DFT results

NaK2AlF6 in Fm-3m by HSE06 -> calculated energy gap 9.3 eV